## Ti5Ge3 (space group P63/mcm), Nb substituting for Ti (8-fold site), 1 in 20
DFT (r2SCAN) results
DOS within ~0.4 eV of E_F: 0.668 states/eV per atom

## Y2InP (space group R-3m)
vdW-DF3-opt1 results
DOS within ~0.4 eV of E_F: 0.518 states/eV per atom